| compound | symmetry | theory | result |
|---|---|---|---|
| NiPdRh4S8 | F-43m | MACE-MPA-0 (machine-learned potential) | shear modulus (Hill average) 22.05 GPa; Young's modulus (Hill average) 61.50 GPa; elastic constant C11 130.3 GPa; elastic constant C12 81.13 GPa; elastic constant C44 20.50 GPa |
| In2Ga2AlP5 | C222 | GFN1-xTB (tight binding) | shear modulus (Hill average) 32.81 GPa; Young's modulus (Hill average) 85.49 GPa; highest zone-centre vibration of the computed cell 387.7 cm⁻¹; energy relative to the Imm2 order -3.820 meV/atom; Poisson's ratio (Hill average) 0.303; Vickers hardness (empirical estimate) 4.954 GPa |
| Ta<sub>5</sub>C<sub>6</sub> | P6<sub>3</sub>/mcm, hexagonal | SevenNet-0 (machine-learned potential) | shear modulus (Hill average) 108.2 GPa; Young's modulus (Hill average) 284.5 GPa; elastic constant C11 391.0 GPa; elastic constant C12 190.1 GPa; elastic constant C13 192.4 GPa; elastic constant C33 370.2 GPa |
| FePd<sub>2</sub>PtNi<sub>4</sub> | P4mm, tetragonal | MACE-MPA-0 (machine-learned potential) | shear modulus (Hill average) 81.20 GPa; Young's modulus (Hill average) 214.4 GPa; elastic constant C11 269.7 GPa; elastic constant C12 162.9 GPa; elastic constant C13 166.0 GPa; elastic constant C33 260.2 GPa |
| FePd<sub>9</sub> | P-6m2, hexagonal | EAM (force field) | shear modulus (Hill average) 50.38 GPa; Young's modulus (Hill average) 138.6 GPa; elastic constant C11 276.8 GPa; elastic constant C12 170.3 GPa; elastic constant C13 126.9 GPa; elastic constant C33 278.1 GPa |
| HNiS<sub>2</sub> | Cmcm, orthorhombic | PET-OMat-S (machine-learned potential) | shear modulus (Hill average) 25.40 GPa; Young's modulus (Hill average) 68.51 GPa; Poisson's ratio (Hill average) 0.348; longitudinal speed of sound in a polycrystal 5.519 km/s; transverse speed of sound in a polycrystal 2.661 km/s; elastic Debye temperature 366.7 K |
| ScInN<sub>2</sub> | P3m1, trigonal | PET-OMAD-S+D3(BJ) (machine-learned potential) | shear modulus (Hill average) 43.68 GPa; Young's modulus (Hill average) 119.0 GPa; elastic constant C11 224.6 GPa; elastic constant C12 130.1 GPa; elastic constant C13 112.6 GPa; elastic constant C33 162.0 GPa |
| SnSiC<sub>2</sub> | P6<sub>3</sub>mc, hexagonal | GGA-PBE | shear modulus (Hill average) 115.5 GPa; Young's modulus (Hill average) 278.7 GPa; elastic constant C11 319.2 GPa; elastic constant C12 86.56 GPa; elastic constant C13 56.21 GPa |